Within r²SCAN, an O atom (bonded to 1 In, 1 Ga and 2 Zn; 2.67 Å from the defect) at an O vacancy holding one H (charge +1; as H on metal; the missing O was bonded to 2 In, 1 Ga and 1 Zn; nearest metals Ga at 2.0 Å, In at 2.0 Å, In at 2.5 Å, Zn at 2.8 Å and Zn at 3.5 Å) in a-InGaZnO₄ at a low density of 4.75 g/cm³ (remark: not checked against measurements; a learned potential made the glass; without the cell's charged background, about 0.2 eV higher per unit of positive charge; with the core hole its sign may differ) is found to have an initial-state O 1s binding energy relative to the average for oxygen in the defect-free film of 0.75 eV and a ΔE_B(O 1s, initial state) with respect to the same site in the defect-free cell of 0.37 eV.
An O atom (bonded to 2 In and 1 Ga; to 3 In and 1 Ga without the defect; 3.76 Å from the defect) at interstitial H (charge +1; as a hydroxyl; nearest metals Ga at 2.4 Å, In at 2.7 Å, Ga at 2.8 Å, In at 2.9 Å and In at 3.1 Å) in amorphous indium gallium oxide with an atomic In:Ga ratio of 1:1 was studied in r²SCAN (remark: not checked against measurements; a learned potential made the glass; includes a lasting rearrangement of the glass; without the cell's charged background, about 0.2 eV higher per unit of positive charge; with the core hole its sign may differ), where its initial-state O 1s binding energy relative to the average for oxygen in the defect-free film equals 0.31 eV and its ΔE_B(O 1s, initial state) with respect to the same site in the defect-free cell equals -0.14 eV.
Within r²SCAN, an O atom (bonded to 1 In, 1 Ga and 2 Zn; to 1 In, 1 Ga and 1 Zn without the defect; 2.09 Å from the defect) at an O vacancy (charge +2; the missing O was bonded to 2 Ga and 1 Zn; nearest metals Ga at 1.7 Å, Zn at 1.9 Å, Ga at 1.9 Å, Zn at 3.3 Å and In at 3.3 Å) in amorphous oxide with a metal composition of In:Ga:Zn = 1:1:2 (remark: not checked against measurements; a learned potential made the glass; the structure isn't a minimum in HSE06; includes a lasting rearrangement of the glass; without the cell's charged background, about 0.2 eV higher per unit of positive charge; with the core hole its sign may differ) is found to have an initial-state O 1s binding energy relative to the average for oxygen in the defect-free film of 0.47 eV and a ΔE_B(O 1s, initial state) with respect to the same site in the defect-free cell of 0.77 eV.
An O atom (bonded to 1 In and 2 Ga; to 1 In and 3 Ga without the defect; 3.92 Å from the defect) at an O vacancy holding one H (charge -1; as H on metal; the missing O was bonded to 2 In and 1 Ga; nearest metals In at 1.4 Å, In at 1.9 Å, Ga at 2.2 Å, In at 3.4 Å and In at 3.4 Å) in amorphous indium gallium oxide with an atomic In:Ga ratio of 2:1 was studied in r²SCAN (remark: not checked against measurements; a learned potential made the glass; metals trap two of the electrons, and in HSE06 such forms are almost never as stable as charge +1; without the cell's charged background, about 0.2 eV higher per unit of positive charge; with the core hole its sign may differ), where its initial-state O 1s binding energy relative to the average for oxygen in the defect-free film equals 0.09 eV and its ΔE_B(O 1s, initial state) with respect to the same site in the defect-free cell equals 0.22 eV.
An O atom (bonded to 2 Ga and 1 Zn; 2.76 Å from the defect) at interstitial H (charge -1; as H on metal; nearest metals Ga at 1.5 Å, Zn at 2.5 Å, In at 2.5 Å, Ga at 3.0 Å and Zn at 3.4 Å) in amorphous oxide with a metal composition of In:Ga:Zn = 1:3:2 was studied in r²SCAN (remark: not checked against measurements; a learned potential made the glass; usually not the lowest form at this charge; without the cell's charged background, about 0.2 eV higher per unit of positive charge; with the core hole its sign may differ), where its initial-state O 1s binding energy relative to the average for oxygen in the defect-free film equals -0.13 eV and its ΔE_B(O 1s, initial state) with respect to the same site in the defect-free cell equals -0.22 eV.
An O atom (bonded to 2 In and 1 Ga; 3.74 Å from the defect) at an O vacancy holding one H (charge +1; as H on metal; the missing O was bonded to 3 In and 1 Zn; nearest metals In at 2.1 Å, In at 2.3 Å, Zn at 2.4 Å, In at 2.7 Å and Zn at 3.1 Å) in amorphous oxide with a metal composition of In:Ga:Zn = 4:2:3 was studied in r²SCAN (remark: not checked against measurements; a learned potential made the glass; without the cell's charged background, about 0.2 eV higher per unit of positive charge; with the core hole its sign may differ), where its initial-state O 1s binding energy relative to the average for oxygen in the defect-free film equals 0.34 eV and its ΔE_B(O 1s, initial state) with respect to the same site in the defect-free cell equals 0.06 eV.
Within r²SCAN, an O atom (bonded to 3 In and 1 Zn; 3.77 Å from the defect) at interstitial H (charge -1; as H on metal; nearest metals Zn at 1.7 Å, Zn at 1.8 Å, Zn at 2.7 Å, Zn at 3.1 Å and Zn at 3.2 Å) in amorphous oxide with a metal composition of In:Ga:Zn = 5:1:6 (remark: not checked against measurements; a learned potential made the glass; usually not the lowest form at this charge; without the cell's charged background, about 0.2 eV higher per unit of positive charge; with the core hole its sign may differ) is found to have an initial-state O 1s binding energy relative to the average for oxygen in the defect-free film of 0.31 eV and a ΔE_B(O 1s, initial state) with respect to the same site in the defect-free cell of -0.06 eV.
An O atom (bonded to 1 In and 2 Ga; to 1 In, 2 Ga and 1 Zn without the defect; 2.15 Å from the defect) at an O vacancy (charge 0; the missing O was bonded to 2 In, 1 Ga and 1 Zn; nearest metals Zn at 1.4 Å, In at 2.3 Å, In at 2.4 Å, Ga at 2.4 Å and Zn at 3.5 Å) in amorphous In-Ga-Zn oxide (In:Ga:Zn = 2:1:1) was studied in r²SCAN (remark: not checked against measurements; a learned potential made the glass; it may ionize in a larger cell; with the core hole its sign may differ), where its initial-state O 1s binding energy relative to the average for oxygen in the defect-free film equals 0.29 eV and its ΔE_B(O 1s, initial state) with respect to the same site in the defect-free cell equals 0.50 eV.